DFT-r2SCAN predicts that Zn3Au2NiSc3 (P-62m) has an intraband plasma frequency of 4.66 eV, a root-mean-square Fermi velocity of 4.70 ×10⁵ m/s, a ρ·λ of 11.6 ×10⁻¹⁶ Ω m², a minimum plasma frequency of 4.10 eV, a maximum plasma frequency of 5.63 eV and a ρλ product along the best axis of 7.51 ×10⁻¹⁶ Ω m². DFT-r2SCAN predicts that Mn3MoV2 (P4/mmm) has an E_f of -0.07 eV/atom.